First-principles data

Calculations on a free-standing 2.23 nm thick (110) film of Mo in Im-3m, No. 229 (10 monolayers) with PBEsol on rescaled r2SCAN geometries (remark: this method missed its lab check on elements' work functions) yield a work function Φ of 4.66 eV. Calculations on a full inhibitor layer of butylamine (bound by BuNH2 → C4H10N* + ½ H2) on pristine W(110) (in-plane cell area 1.48 nm², areal density of 6.1 molecules/nm²) with r2SCAN+rVV10 (remark: this form may be reached only by further steps) yield a Φ of 2.66 eV. Calculations on individual Sb atom on a free-standing 1H-TaS2 monolayer in which O occupies one S site of the upper S plane (adsorbed from above, 48-atom sheet supercell) with rev-vdW-DF2 yield an adatom-side work function of 5.38 eV. With rev-vdW-DF2, we obtain for atomic F overlayer on the Co-Si co-terminated (110) face of CoSi2 (A = 1.21 nm²) (remark: the surface itself rearranges) a φ (coverage 9.9 nm⁻²) of 6.66 eV, a mean net charge per adsorbate from Bader analysis, coverage 9.9 per nm² of -0.83 e, a φ (coverage 13.2 nm⁻²) of 6.53 eV and a mean net charge per adsorbate from Bader analysis, coverage 13.2 per nm² of -0.83 e. With r2SCAN+rVV10, we obtain for pseudomorphic Fe on monolayer h-BN (3 monolayers) a WF of 5.28 eV, a d_min(first layer–N_sub) of 2.18 Å, a Bader charge per atom in the first layer of 0.13 e, a magnitude of the Hirshfeld spin population N↑ − N↓ per atom in the top layer of 2.84 Bohr magnetons and a surface-layer d-band centre with respect to the Fermi level of -1.06 eV. Calculations on pseudomorphic Rh on TiN(111), θ_O = 1 ML on the sites of the next N plane (1 ML) with r2SCAN+rVV10 (remark: an idealized termination) yield a WF of 4.43 eV, a d_min(first layer–O_sub) of 1.97 Å, a Bader charge per atom in the first layer of 0.18 e, a magnitude of the Hirshfeld spin population N↑ − N↓ per atom in the top layer of 0.00 Bohr magnetons and a surface-layer d-band centre with respect to the Fermi level of -1.25 eV. With r2SCAN+rVV10, we obtain for an inhibitor layer of methanethiol (bound by MeSH → CH3S* + ½ H2) on pristine Cu(111) (in-plane cell area 1.48 nm², areal density of 0.7 molecules/nm²) a Φ of 4.62 eV. With r2SCAN+rVV10, we obtain for one V atom on free-standing graphene with a single C vacancy whose 3 rim atoms are replaced by N (where it lands, in a periodic sheet of 71 atoms) an adatom-side work function of 3.31 eV. Calculations on the atomic N(ads) layer on ZrSi2(021) (Si-term., c < a < b) (A = 0.92 nm²) with rev-vdW-DF2 (remark: the surface itself rearranges) yield a φ (coverage 17.5 nm⁻²) of 4.77 eV, a mean net charge per adsorbate from Bader analysis, coverage 17.5 per nm² of -2.07 e, a φ (coverage 18.6 nm⁻²) of 5.18 eV and a mean net charge per adsorbate from Bader analysis, coverage 18.6 per nm² of -2.06 e. Calculations on a free-standing 0.69 nm thick (111) film of Al in Fm-3m, No. 225 (slab of 3 atomic layers, ordered H adlayer (7.3 atoms/nm²) on the top surface) with PBEsol on rescaled r2SCAN geometries (remark: this method missed its lab check on elements' work functions) yield a work function Φ averaged over both faces of 3.88 eV. With r2SCAN+rVV10, we obtain for pseudomorphic Ag on clean Ta-terminated θ-TaN(0001) (2 monolayers) (remark: the slab's magnetism may be an artefact) a WF of 4.08 eV, a d_min(first layer–Ta_sub) of 2.89 Å, a Bader charge per atom in the first layer of -0.26 e, a magnitude of the Hirshfeld spin population N↑ − N↓ per atom in the top layer of 0.00 Bohr magnetons and a surface-layer d-band centre with respect to the Fermi level of -4.50 eV. Calculations on a free-standing 1.5 nm diameter [100] nanowire of NiSi in Pnma, No. 62 (Ni38Si38 per period, 76 atoms in total) with r2SCAN (remark: this method missed its lab check on elements' work functions) yield a work function Φ of 4.73 eV. With rev-vdW-DF2, we obtain for AlF/Ir(211) (A = 1.09 nm²) a φ (coverage 16.4 nm⁻²) of 4.53 eV and a mean net charge per adsorbate from Bader analysis, coverage 16.4 per nm² of 1.32 e. Calculations on initially clean RuAl(110) after adsorption of 12.0 O atoms per nm² (cell area 1.00 nm²) with rev-vdW-DF2//r2SCAN+rVV10 (remark: a rebuilt layer, which a real surface needn't reach; r2SCAN+rVV10 missed its lab check on level shifts; r2SCAN+rVV10's magnetism here may be an artefact; this coverage is unstable against its neighbours, or a lower structure was missed) yield a Φ of 5.01 eV and a work function change upon surface modification of 0.09 eV. With RPBE on rescaled r2SCAN geometries, we obtain for a free-standing 0.66 nm thick (100) film of Ta in Im-3m, No. 229 (4 monolayers) (remark: this method missed its lab check on elements' work functions) a work function Φ of 3.71 eV. Calculations on a free-standing 1.7 nm thick (001) film of TiSi2 in Fddd (with a the shortest axis and c the longest, 8 atomic layers) with RPBE on rescaled r2SCAN geometries (remark: this method missed its lab check on elements' work functions) yield a work function Φ of 3.50 eV. Calculations on pseudomorphic Ta on Ir(110) (2 monolayers) with r2SCAN+rVV10 yield a WF of 4.15 eV, a d_min(first layer–Ir_sub) of 2.74 Å, a Bader charge per atom in the first layer of 0.80 e, a magnitude of the Hirshfeld spin population N↑ − N↓ per atom in the top layer of 0.40 Bohr magnetons and a surface-layer d-band centre with respect to the Fermi level of 0.98 eV. With rev-vdW-DF2, we obtain for an adlayer of chd on Ru(10-11) (0.93 nm² cell, chd: 1,3-cyclohexadiene) a φ (coverage 2.2 nm⁻²) of 3.80 eV, a mean net charge per adsorbate from Bader analysis, coverage 2.2 per nm² of -0.45 e, a φ (coverage 3.2 nm⁻²) of 3.73 eV and a mean net charge per adsorbate from Bader analysis, coverage 3.2 per nm² of -0.50 e. With PBEsol on rescaled r2SCAN geometries, we obtain for a free-standing 0.61 nm diameter [100] nanowire of NiSi2 in Fm-3m, No. 225 (Ni4Si8 per period, 12 atoms in total) (remark: this method missed its lab check on elements' work functions; partly reconstructed from the ideal cut; run without spin, though it may be magnetic) a work function Φ of 4.81 eV. With r2SCAN+rVV10, we obtain for epitaxial Pd strained to the in-plane lattice of Ir(111) (3 monolayers) a WF of 5.35 eV, a d_min(first layer–Ir_sub) of 2.74 Å, a Bader charge per atom in the first layer of 0.01 e, a magnitude of the Hirshfeld spin population N↑ − N↓ per atom in the top layer of 0.17 Bohr magnetons and a surface-layer d-band centre with respect to the Fermi level of -1.88 eV. Calculations on an adlayer of atomic Ru on Ru/Si-terminated CsCl-type RuSi(110) (A = 0.97 nm²) with rev-vdW-DF2 yield a φ (coverage 1.0 nm⁻²) of 4.81 eV and a mean net charge per adsorbate from Bader analysis, coverage 1.0 per nm² of -0.67 e. Calculations on an adlayer of CN on the Si termination of Mo5Si3(110) (A = 1.01 nm²) with rev-vdW-DF2 (remark: the surface itself rearranges; at best metastable in rev-vdW-DF2; may be far too high, as forms that rebuild the surface were set aside) yield a φ (coverage 13.9 nm⁻²) of 8.16 eV, a mean net charge per adsorbate from Bader analysis, coverage 13.9 per nm² of -1.24 e, a φ (coverage 14.9 nm⁻²) of 8.66 eV and a mean net charge per adsorbate from Bader analysis, coverage 14.9 per nm² of -1.28 e. Calculations on an atomic C overlayer on Si-terminated IrSi(011), with axes b < a < c (A = 1.57 nm²) with rev-vdW-DF2 yield a φ (coverage 0.6 nm⁻²) of 5.01 eV, a mean net charge per adsorbate from Bader analysis, coverage 0.6 per nm² of -1.60 e, a φ (coverage 2.5 nm⁻²) of 5.16 eV and a mean net charge per adsorbate from Bader analysis, coverage 2.5 per nm² of -1.61 e. With r2SCAN, we obtain for a free-standing 0.55 nm diameter [110] nanowire of CoSi in P213, No. 198 (Co7Si7 per period, 14 atoms in total) (remark: this method missed its lab check on elements' work functions; partly reconstructed from the ideal cut; magnetic here, unlike the bulk, perhaps spuriously; counted from a Fermi level inside its gap) a work function Φ of 4.61 eV.